First-principles data

At the LAK on r2SCAN geometries level, a Zn atom (bonded to 4 O; 2.71 Å from the defect) at interstitial H (charge +1; as a hydroxyl; nearest metals In at 2.6 Å, Ga at 2.7 Å, Zn at 2.7 Å, Zn at 2.8 Å and Ga at 3.0 Å) in amorphous form of InGaZnO₄ (remark: such values missed their lab check; a learned potential made the glass) shows a ⁶⁷Zn quadrupole coupling C_Q (eQV_zz/h) of 27.6 MHz.

According to HSE06-D3(BJ)//r2SCAN+rVV10, the reaction O-Sn(NMe2)3* + OH → O-Sn(NMe2)2(OH)* + NMe2 (ligand's substitution by a radical; following O-H* + Sn(NMe2)4 → O-Sn(NMe2)3* + HNMe2; the grafted Sn is bonded to one O of the surface) on hydroxylated α-cristobalite SiO₂(101) with 4.9 single silanols per nm² (1.63 nm² slab cell) (remark: not checked against measurements; an electron probably moves on adsorption; the surface has already gained unpaired spins) has an adsorption energy prior to reaction, negative for binding of -1.93 eV.